Simulation summary

Mo<sub>i</sub> migration in ruthenium monosilicide (Pm-3m) was studied in optB86b-vdW on r²SCAN geometries (remark: not checked against measurements), where its ΔE (true interstitial − most stable form, on a host atom's site) equals 0.75 eV.